First-principles data

HSE06@PBE run on CdMgS2 (space group R3m, No. 160) finished: theoretical Eg (direct) = 2.838 eV
DFT-LDA run on CuPt-ordered GaAlAs2 (space group R3m), P substituting for As (next to 3 Al and 1 Ga), 1 in 14 finished: theoretical maximum gap around the Fermi energy = 0.924 eV, theoretical gap between the highest occupied and lowest unoccupied levels = 0.924 eV
DFT (PBE) run on MgGaInO4 (11-20) surface (space group R3m, No. 160), d_slab = 6.8 Å finished: surface energy per unit area = 1.1 J m-2
DFT (PBE) run on Ag3NaLi4S4 (space group P-43m, No. 215) (remark: doubtful) finished: static dielectric constant ε0 = 14
rev-vdW-DF2 run on zircon-type ThSiO4, neutral oxygen monovacancy (V_O), 36-atom cell, chemical potentials of the pure elements (remark: doubtful: it includes the strain energy of another functional's geometry) finished: E_form = 6.1 eV
DFT (PBE) run on SiAsPO7 (space group P2_1, No. 4) finished: electron effective mass = 0.58 m_e
DFT (PBEsol) run on NbVO4 (100) surface (space group Imm2, No. 44), d_slab = 3.9 Å (remark: doubtful) finished: work function φ = 4.0 eV
DFT (PBE) run on HfTaC2 (space group P-6m2, No. 187), neutral hafnium monovacancy (V_Hf), periodic cell with 32 atoms finished: average outward relaxation of the first-neighbor shell around the defect = 0.026 angstrom, maximum host-atom displacement = 0.094 angstrom
revTPSS run on α-Ti2O3 (remark: doubtful) finished: average DOS within approximately ±0.4 eV of the Fermi level = 0.432 states/eV per atom
DFT-LDA run on TaScC2 (11-20) surface (space group R-3m, No. 166), d_slab = 6.3 Å finished: average DOS within approximately ±0.2 eV of the Fermi level = 0.217 states/eV per atom
PET-OMat-S (machine-learned potential) run on SnGa (space group I-4m2, No. 119) finished: V/N = 24 Å3/atom
DFT (PBEsol) run on hcp Zr finished: average DOS within approximately ±0.2 eV of the Fermi level = 1.012 states/eV per atom
r2SCAN meta-GGA run on Al2Mo (010) surface (space group Cmmm, No. 65), d_slab = 12.1 Å (remark: doubtful: it includes the strain energy of another functional's geometry) finished: surface energy per unit area = 2.0 J m-2
DFT (PBEsol) run on HfTe2, free-standing 2D crystal finished: unit-cell edge length a = 3.870 angstrom, thickness between the outermost atoms = 3.565 angstrom
DFT (PBEsol) run on TaWMo2Si8 (space group Cmm2), (010) surface, 7.9 Å film finished: average DOS within approximately ±0.2 eV of the Fermi level = 0.456 states/eV per atom
DFT (PBE) run on HfSiC2 (space group R3m), (11-20) surface, 8.3 Å film finished: electron affinity χ = 3.0 eV